amorphous Si3N4 surface with 4.3 NH2 and 4.3 NH groups per nm², surface N atom (bonded to Si, and to Mo of the adsorbate; 0.6 Å below the adsorbate-free surface's top heavy atom) beside reacted MoF6 (split into F5Mo (on N) and F (on Si)), adsorbed at an areal density of 0.86/nm² / HSE06 ΔSCF on r²SCAN+rVV10 geometries (remark: its lab check passed, but had no case like this; one small patch, and a learned potential made the glass; the surface is metastable, as it has a lower form; other products may be lower; less sure, as electrons probably drifted into a level that the hole pulls down) / binding energy Eb of the nitrogen 1s level with respect to the vacuum level of the surface without adsorbates (calibrated to one measured line): 401.68 eV / N 1s core-level shift with respect to the substrate line: 0.61 eV
α-cristobalite SiO2(101) surface with 4.9 single silanol groups per nm², N atom (in C8H20MoN3; bonded to C and Mo; accepting an H bond from O; one of 2 alike) of the adsorbed product of the step O-Mo(NtBu)2(NMe2)* + NH3 → O-Mo(NtBu)2(NH2)* + HNMe2 (earlier: Mo(NtBu)2(NMe2)2 binds at O-H and loses NMe2 as HNMe2), adsorbed at an areal density of 0.61/nm² / r²SCAN ΔSCF on r²SCAN+rVV10 geometries (remark: its lab check passed, but had no case like this; the product may have lower forms) / binding energy Eb of the nitrogen 1s level with respect to the vacuum level of the surface without adsorbates (calibrated to one measured line): 402.95 eV